First-principles data

We ran drift-diffusion with the PBEsol/HSE06 barrier on the TiN gate on 2.65 nm HfO2 with a 0.5 nm SiO2 interfacial layer, 2 N in the oxygen plane and 4 Pt in the plane of contact and found that its V_T is 0.510 V and its 2D carrier density in the channel is 2.73 10¹²/cm². When TiC metal gate on 2.2 nm HfO2 over a 0.4 nm SiO2 interfacial layer (3 O-plane and 4 contact-plane sites vacant, 1 N and 2 O incorporated in the second plane) is calculated with VASP (PBE), the V_T is -0.338 V, the 2D carrier density in the channel is 20.9 10¹²/cm² and the effective work function of the gate electrode (Φ_m,eff) is 3.86 eV.